{"formula": "antiperovskite La3PbC", "xc": "LDA", "density of electronic states g(E) within roughly 0.2 eV on either side of the Fermi level [states/eV per atom]": 0.547, "shear modulus (VRH average) [GPa]": 42.62, "Young's modulus (Voigt–Reuss–Hill average) [GPa]": 105.9, "elastic stiffness coefficient c11 [GPa]": 139.2, "elastic stiffness coefficient c12 [GPa]": 33.22, "elastic stiffness coefficient c44 [GPa]": 36.84}
{"formula": "TaVSe5", "sg": "I4mm", "case": "at 1 gigapascals", "xc": "rev-vdW-DF2", "density of electronic states g(E) within roughly 0.2 eV on either side of the Fermi level [states/eV per atom]": 0.675}
{"formula": "TaNbN2", "sg": "Pmm2", "xc": "PBE", "density of electronic states g(E) within roughly 0.2 eV on either side of the Fermi level [states/eV per atom]": 0.058, "shear modulus (VRH average) [GPa]": 228.4, "Young's modulus (Voigt–Reuss–Hill average) [GPa]": 555.5, "ν_VRH": 0.216, "longitudinal sound speed in the polycrystalline material [km/s]": 7.420, "transverse acoustic velocity v_T in polycrystalline form [km/s]": 4.465}
{"formula": "CdHgAsF", "sg": "P-6m2", "xc": "PBE+D3(BJ)", "density of electronic states g(E) within roughly 0.2 eV on either side of the Fermi level [states/eV per atom]": 0.161, "average v_F [10⁵ m/s]": 5.867}